Simulation summary

formula; symmetry; system; method; calculated E_gap [eV]
ordered MgS0.2Se0.2Te0.6; R3m; uniaxial strain ε = -1.6% along [0001]; hybrid DFT (HSE06); 2.6